When O8Ti3Zr in Cmmm, No. 65 (-2.4% biaxial strain in the (010) plane) is calculated with PBE, the longest Zr bond length in the first coordination shell is 2.107 Å and the ε⊥ (normal to the (010) plane) is 0.795 %.

When HfN3TiZr in Imm2, No. 44 (-1.5% biaxial strain in the (001) plane) is calculated with PBEsol, the longest Zr bond length in the first coordination shell is 2.287 Å and the ε⊥ (normal to the (001) plane) is 1.124 %.